First-principles data

| Formula | System | Method | Remark | Result |
|---|---|---|---|---|
| clean GaN(10-10), strained by +3.0% in its plane | neutral Mg atom on Ga's site, 1.40 nm² cell | r²SCAN+rVV10 | a carrier lies partly on the slab's underside | mean length of the Mg atom's bonds to the host (in the top atomic layer) 2.02 Å; mean length of the Mg atom's bonds to the host (in the second atomic layer) 2.05 Å; mean length of the Mg atom's bonds to the host (in the third atomic layer) 2.09 Å; mean length of the Mg atom's bonds to the host (in the fourth atomic layer) 2.08 Å |
| H-terminated InP(001)-(2×2) | neutral Mg atom on In's site, 1 H/dimer, cell area 1.39 nm² | r²SCAN+rVV10 | a carrier lies partly on the slab's underside | mean length of the Mg atom's bonds to the host (in the second atomic layer) 2.59 Å; mean length of the Mg atom's bonds to the host (in the fourth atomic layer) 2.57 Å; mean length of the Mg atom's bonds to the host (in the sixth atomic layer) 2.52 Å; mean length of the Mg atom's bonds to the host (in the eighth atomic layer) 2.53 Å; mean length of the Mg atom's bonds to the host (in the tenth atomic layer) 2.52 Å |
| clean AlN (10-10) facet | neutral Mg atom on Al's site, surface cell area 1.23 nm² | r²SCAN+rVV10 | a carrier lies partly on the slab's underside | mean length of the Mg atom's bonds to the host (in the top atomic layer) 2.00 Å; mean length of the Mg atom's bonds to the host (in the second atomic layer) 2.03 Å; mean length of the Mg atom's bonds to the host (in the third atomic layer) 2.04 Å; mean length of the Mg atom's bonds to the host (in the fourth atomic layer) 2.04 Å; mean length of the Mg atom's bonds to the host (in the sixth atomic layer) 2.03 Å |
| clean InN (10-10) facet | reaction Mg (adatom) + In (top layer) → Mg (top layer) + In (adatom) (incorporation of an adatom), surface cell area 1.61 nm² | r²SCAN+rVV10 | - | mean length of the Mg atom's bonds to the host (as an adatom) 2.04 Å; mean length of the Mg atom's bonds to the host (in the top layer) 2.02 Å |